Simulation summary

When a (101)-oriented slab of titanium diantimonide (about 11 Å thick, with Al for the outermost Sb) is calculated with r2SCAN, the DOS near E_F (about ±0.2 eV) is 0.493 states/eV per atom. We ran PBE on hexagonal close-packed ruthenium(0001) surface (8.6 Å film) and found that its DOS near E_F (about ±0.2 eV) is 1.274 states/eV per atom. We ran PBEsol on germanium dioxide(001) surface (space group I4_1/amd, #141) (9.1 Å film) and found that its surface energy is 1.89 J/m^2. When CoFe(010) surface (space group Cmmm, #65) (8.0 Å film) is calculated with PBEsol, the DOS near E_F (about ±0.2 eV) is 0.886 states/eV per atom, the spin polarisation near the Fermi level is -68.42 % and the largest local magnetic moment (spin contribution) is 2.837 μB. When the point defect V(As)× in CuPt-ordered Ga2AsSb (space group R3m, #160) (28-atom cell) is calculated with PBEsol, the DOS near E_F (about ±0.4 eV) is 0.231 states/eV per atom. When the point defect V(N)× (site 3 of 3) in Ti3HfCN3 (space group R3m, #160) (32-atom cell) is calculated with r2SCAN, the DOS near E_F (about ±0.4 eV) is 0.359 states/eV per atom. When the point defect F(O) (5-fold site) in BST50 (space group R3m, #160) (1 in 18) is calculated with SevenNet-0 (machine-learned potential), the substitution energy E_sub is -0.63 eV. We ran PBE0@PBE on the point defect P(As) (site 1 of 5) in Ga3Al2As5 (space group R3m, #160) (1 in 20) and found that its theoretical largest E_g near the Fermi energy is 2.328 eV and its theoretical HOMO-LUMO energy gap ΔE_HL is 2.328 eV. When Al0.40Ga0.60As (alloy, F-43m) is measured, the band gap is 1.92 eV (film, 296 K, band-edge photoluminescence peak energy, composition by AES).